Computed values

Q: What does PBEsol+SOC give for Ni4Cu3 (R3)?
A: The total magnetic moment per atom is 0.18 μB/atom.

Task: estimate the PET-MAD-S 1.6 (machine-learned potential) result for Ag2CaSnCl6 (R3).
Answer: incompressibility 34 GPa

Q: What does DFT-PBEsol give for SrZrPd2 (P4/mmm) (remark: doubtful)?
A: The average v_F is 4.038 10⁵ m/s.

Q: What does DFT-r2SCAN give for Sc6Ir3CuAg2 (Immm)?
A: The calculated density is 8.876 g/cm^3, the nearest-neighbor distance averaged over all atoms is 2.803 angstrom, the lattice constant a is 4.634 angstrom, the unit cell dimension b is 6.542 angstrom, the length of lattice vector c is 13.89 angstrom and the average distance from Cu to its 8 nearest neighbors is 2.795 angstrom.

Task: estimate the DFT-PBEsol result for HgAlSBr (Cm) (at the lattice parameters of HgAlSeBr).
Answer: nearest-neighbor distance averaged over all atoms 2.618 angstrom and average distance from the S site to its 3 nearest neighbors 2.360 angstrom

Q: What does DFT-PBEsol give for InGa5NPSb4 (Pmm2)?
A: The formation energy from the elements is -0.10 eV atom⁻¹.

Task: estimate the DFT-r2SCAN result for AcTlSe2 (R-3m) (remark: without LO-TO splitting).
Answer: ω_max(Γ) 141 1/cm

Q: What does AM05 give for Zn2STe (R3m)?
A: The calculated min. direct gap is 0.474 eV.

Task: estimate the HSEsol result for YAg2Zn2 (I4/mmm) (+2.4% equibiaxial strain in (110)).
Answer: V/N 19.5 Å3/atom

Task: estimate the r2SCAN+SOC result for SnGeSeTe (R3m) (at 0.5 GPa).
Answer: V/N 27.6 Å3/atom

Task: estimate the vdW-DF2 result for Ta2CSn (R-3m).
Answer: V/N 17.1 Å3/atom

Task: estimate the DFT-PBEsol result for BeZn3S4 (P-43m) (remark: doubtful: two programs disagree under PBEsol).
Answer: min. optical phonon freq. at Γ (imag. as negative) 92.98 1/cm

Task: estimate the vdW-DF3-opt2 result for Ti3Zn2Sn (P4/mmm).
Answer: calculated VBM–CBM gap 0.00 eV

Task: estimate the DFT-PBEsol result for Ba5Te3SSe (Cm).
Answer: min. optical phonon freq. at Γ (imag. as negative) 45.63 1/cm

Q: What does DFT-PBEsol give for TaNb2V3Mn6 (Cmmm) (remark: doubtful: it relaxed to a cell whose proportions differ from the given one's by over 8%)?
A: The incompressibility is 251 GPa.

Q: What does DFT-r2SCAN give for MgZr2Ti (P4/mmm) (remark: without LO-TO splitting)?
A: The ω_max(Γ) is 249 1/cm.

Q: What does optB88-vdW give for Hg4SeSPo2 (I-4) (remark: without LO-TO splitting)?
A: The ω_max(Γ) is 216 1/cm.

Q: What does r2SCAN+SOC give for SrLaAg2Sb2 (P-3m1)?
A: The DOS near E_F (about ±0.2 eV) is 0.356 states/eV per atom.

Q: What does DFT-r2SCAN give for HfV3N4 (I4/mmm)?
A: The calculated VBM–CBM gap is 0.00 eV.

Q: What does DFT-PBEsol give for Ta3W3Li4 (Amm2) (remark: doubtful: the cell and its end members may not have kept one structure)?
A: The energy of mixing ΔE_mix (reference states: Ta3Li2 and W3Li2, both in space group I4/mmm) is 38.15 meV per atom.

Q: What does DFT (LDA) give for CuAsTe (P-3m1)?
A: The V/N is 24.3 Å3/atom.

Task: estimate the RPA@r2SCAN result for CuAu2AgIn (P3m1) (remark: doubtful: it includes the strain energy of another functional's geometry).
Answer: formation energy from the elements -0.01 eV atom⁻¹

Task: estimate the DFT-HSE06 result for GaB2P3 (P3m1).
Answer: incompressibility 131 GPa

Task: estimate the DFT-HSE06 result for Pb3SnO6 (R-3) (at p = 6 GPa).
Answer: calculated min. direct gap 3.015 eV